First-principles data

At the MS-PBEl level, K5CoSeO2 in P4/mmm shows an electron effective mass of 0.85 m_e.

According to HSE06, RbK4AuAs2 in R-3m has an electron effective mass of 0.22 m_e.

According to r2SCAN, NaAcFeH6 in P3m1 has an electron effective mass of 0.99 m_e.

According to SG4, Sn2PtS4Se2 in C2/m has an electron effective mass of 0.34 m_e.

According to HSE06, Li7TaO6 in R3 ((10-10) biaxial strain, ε = +0.5%) (remark: doubtful) has an electron effective mass of 2.41 m_e.

At the rMS-RPBEl level, Bi2SO5 in P1 (external pressure of 5 GPa) shows an electron effective mass of 0.63 m_e.

At the BEEF-vdW level, Sr2Ni3O8 in C2/m shows an electron effective mass of 2.43 m_e.

At the r²SCAN+SOC level, CsCuF6 in R-3 ((10-10) biaxial strain, ε = +1%) shows an electron effective mass of 3.84 m_e.

At the PBEsol level, Na2H4InO4Br in P4/nmm shows an electron effective mass of 0.41 m_e.

According to r2SCAN, Ga4Al3N7 in R3m has an electron effective mass of 0.36 m_e.

At the r2SCAN level, LiSb3O4Cl2 in Amm2 shows an electron effective mass of 0.57 m_e.

According to r²SCAN+D3(BJ), C6H6IN in P2_1/m (remark: doubtful) has an electron effective mass of 4.81 m_e.

At the HSE06+D3(BJ) level, C4Cl3CoO4Ge in R3 shows an electron effective mass of 2.44 m_e.

According to r2SCAN, Hg4SnTe4Se in Cm has an electron effective mass of 0.15 m_e.

At the LDA level, C6H4BClF3PO2 in C2/c shows an electron effective mass of 6.20 m_e.

According to PBEsol, Ba2Ag2S2Se in C2/m (remark: doubtful) has an electron effective mass of 0.26 m_e.